Calculated properties

Task: estimate the LAK on r2SCAN geometries result for an In atom (neighbours O at 2.12, 2.13, 2.17, 2.19 and 2.22 Å; H at 2.05 Å; nearest metal In at 2.97 Å; 2.05 Å from the defect) at an O vacancy holding one H (charge 0; as H on metal; the missing O was bonded to 2 In and 2 Ga; nearest metals Ga at 1.8 Å, In at 2.0 Å, In at 2.3 Å, Ga at 2.5 Å and Ga at 3.7 Å) in amorphous In-Ga oxide (In:Ga = 1:2) (remark: a learned potential made the glass; it may ionize in a larger cell; this form is never the stable one in HSE06).
Answer: s-orbital spin population in the atom's PAW sphere 0.004 electrons, on-site p spin magnetisation within the PAW radius 0.004 electrons and net spin of d character in the atom's projector augmented-wave sphere 0.002 electrons

Task: estimate the HSE06 + one-dimensional multiphonon theory result for substitutional C on the N site in orthorhombic Si2N2O (disilicon dinitride oxide) in #36 (net spin 1 μB at charge 0 and 0 μB at charge -1) (remark: other routes probably dominate; such values missed their lab check badly, and real capture can be far faster).
Answer: direct nonradiative multiphonon hole capture cross section at T = 300 K, initial charge state -1 4.9e-18 cm², direct nonradiative multiphonon hole capture cross section at T = 150 K, initial charge state -1 5.9e-18 cm², direct nonradiative multiphonon hole capture cross section at T = 450 K, initial charge state -1 8.2e-18 cm², hole capture coefficient Cp at 300 K by direct multiphonon capture, initial charge state -1 3.8e-11 cm³/s and local Arrhenius activation energy of the cross-section for capturing a hole at charge -1, near 300 K 0.02 eV

Task: estimate the PBEsol ΔSCF on r2SCAN+rVV10 geometries result for a surface Ir atom (bonded to 9 Ir, and to C of the adsorbate; 1.2 Å below the adsorbate-free surface's top heavy atom) beside intact adsorbed CpH on Ir(111)-(2×2) with 0.25 ML of O in fcc sites (coverage 0.98 per nm²) (remark: its lab check passed, but had no case like this; a bond of the surface opens).
Answer: Ir 4f7/2 binding energy (referenced to the Fermi level, calibrated to one measured line) 60.60 eV and Ir 4f7/2 chemical shift referenced to the substrate's own Ir 4f7/2 line -0.21 eV

Task: estimate the ωB97M-V//ωB97X-D3(BJ) result for gaseous CoCp(CO)(NCMe) (name: (acetonitrile)(carbonyl)(cyclopentadienyl)cobalt) (remark: spin-contaminated).
Answer: contribution of cobalt 3d atomic orbitals to the molecular orbital holding the excess electron in the dissociated anion 66 %, contribution of cobalt 4s atomic orbitals to the molecular orbital holding the excess electron in the dissociated anion 21 %, contribution of carbon 2p atomic orbitals to the molecular orbital holding the excess electron in the dissociated anion 7 % and excess-electron orbital RMS radius, dissociated anion 1.4 Å

Task: estimate the r2SCAN on r2SCAN+rVV10 geometries result for a C atom (bonded to 3 H and N; one of 6 alike) of intact adsorbed SiH(NMe2)3 on clean c-TaN(100) with a distorted structure (coverage 0.65 per nm²) (remark: the thin slab distorts; the surface is metastable, as it has a lower form).
Answer: Bader atomic charge q(C) in the electronic ground state 0.55 e and CLS_max − CLS_min for C 1s over like atoms (initial state) 0.24 eV

Task: estimate the DFT-r2SCAN result for rhombohedral GeTe (germanium(II) telluride) in #160 (polar rhombohedral structure, in tension along [10-11], other stresses relaxed).
Answer: lateral strain in the [-12-10] direction at 13.8% elongation -4.2 %, lateral strain in the [-12-10] direction at 15% elongation -4.3 % and lateral strain in the [-12-10] direction at 17.5% elongation -4.4 %

Task: estimate the LC-ωPBE-D3(BJ)/SMD//B3LYP-D4 result for the aqueous reaction NH2OH + H16Si10 (SMILES [SiH2]1[SiH]2[SiH2][SiH]3[SiH2][SiH]1[SiH2][SiH]([SiH2]2)[SiH2]3) → H19NOSi10 (SMILES NO[SiH]1[SiH2][SiH]2[SiH2][SiH]([SiH3])[SiH2][SiH]([SiH2]1)[SiH2]2) (undissociated molecules at 1 mol/L in pure water, no explicit solvent) (remark: checked against only a few measurements).
Answer: Gibbs free energy of reaction at 25 °C 1.5 kJ/mol

Task: estimate the HSE06 ΔSCF on r2SCAN+rVV10 geometries result for a Hf atom (in C8H25HfN4; bonded to 4 N, and to O and N of the surface) of reacted Hf(NMe2)4 (turned into C8H25HfN4 (with H from the slab, on N and O)) on aminated monoclinic HfO2(001) (bridging NH2: 3.8 nm⁻², bridging OH: 3.8 nm⁻²) (coverage 0.95 per nm²) (remark: not checked against measurements; the surface is metastable, as it has a lower form; other products may be lower; less sure for a transition metal in a compound).
Answer: Hf 4f7/2 chemical shift ΔEB relative to Hf with 4 N nearest neighbours in Hf(NMe2)4 vapour -0.19 eV

Q: What does DFT-r2SCAN give for LiF in Fm-3m (in shear on (110) along [1-10], other stresses relaxed) (remark: past the first instability in r2SCAN)?
A: The normal strain εn across the shear plane at γ = 14% is 2.0 %, the normal strain εn across the shear plane at γ = 17.5% is 2.9 %, the normal strain εn across the shear plane at γ = 21% is 4.1 %, the normal strain εn across the shear plane at γ = 24.5% is 5.4 %, the normal strain εn across the shear plane at γ = 28% is 6.8 % and the normal strain εn across the shear plane at γ = 31.5% is 8.4 %.

Q: What does DFT-HSE06 give for a defect pair of a substitutional Bi dopant and a substitutional Pt dopant in Si (elemental silicon) (charge 0, spin 1/2, about Cs symmetry, nucleus: Si with 4 Si at 2.34 to 2.36 Å, 3.61 Å from the atom with the most spin, mean of 2 alike) (remark: the ground state is unsure)?
A: The spin-up minus spin-down electron count in the atom's Voronoi cell is 0.023 electrons, the s-orbital spin population in the atom's PAW sphere is 0.002 electrons, the spin-up minus spin-down p occupation in the atom's PAW sphere is 0.006 electrons and the d contribution to the site's PAW-sphere spin magnetisation is 0.002 electrons.

Task: estimate the DFT-r2SCAN result for an In atom (bonded to 5 O; 3.93 Å from the defect) at interstitial H (charge -1; as a hydroxyl; nearest metals In at 2.4 Å, In at 2.6 Å, Zn at 2.7 Å, Zn at 2.7 Å and In at 2.8 Å) in non-crystalline In-Zn oxide of metal composition In:Zn = 2:1 (remark: such values missed their lab check, which had only other elements; a learned potential made the glass; it may ionize in a larger cell; metals trap two of the electrons, and in HSE06 such forms are almost never as stable as charge +1).
Answer: C_Q (e²qQ/h) of ¹¹⁵In 188 MHz and asymmetry ηQ of the quadrupole coupling tensor 0.82

Q: What does rev-vdW-DF2 give for the reaction ZrCl4* + Al* → ZrCl3* + AlCl* on Al-terminated D023-ZrAl3(110) (remark: this method puts whole depositions too far uphill)?
A: The ΔE of reaction with adsorbates at infinite separation is 0.82 eV.

Task: estimate the B3LYP-D4/C-PCM result for NH2O⁻-induced Si–Si cleavage of SiF3-SiH3 in water (cluster model for Si) (3 further explicit waters, etchant at 1 mol/L, associative path) (remark: this method missed its lab check).
Answer: rise in G at 25 °C evaluated between the same two points as the ωB97M-V barrier 66.4 kJ/mol

Q: What does RPBE//rev-vdW-DF2 give for the reaction Ru(tmm)(CO)3* → Ru(CH2C(CH)CH2)(CO)3* + H* on Al/Ru-terminated RuAl(110) (tmm: trimethylenemethane)?
A: The Ea,app (from the gas-phase reactant) is -0.49 eV.

Task: estimate the DFT-r2SCAN result for an O atom (bonded to 1 In and 3 Zn; 3.25 Å from the defect) at interstitial H (charge +1; as a hydroxyl; nearest metals In at 2.5 Å, Zn at 2.5 Å, Zn at 2.6 Å, Zn at 2.8 Å and Zn at 2.8 Å) in amorphous In-Zn oxide (In:Zn = 1:5) (remark: not checked against measurements; a learned potential made the glass; includes a lasting rearrangement of the glass; without the cell's charged background, about 0.2 eV higher per unit of positive charge; with the core hole its sign may differ).
Answer: initial-state O 1s core-level shift (CLS) from the mean O binding energy in the defect-free film 0.02 eV and initial-state O 1s core-level binding energy shift relative to the same atom in the defect-free structure 0.34 eV

Task: estimate the RPBE//rev-vdW-DF2 result for CH3* → CH2* + H* over Al/Sc-terminated Al3Sc(111) already carrying 8.6 CH3/nm² (1.16 nm² cell).
Answer: transition-state energy relative to the adsorbed reactant 1.17 eV, reverse reaction barrier with respect to separately adsorbed products 1.40 eV and change in transition-state energy from the clean surface, with both energies relative to the gas 1.12 eV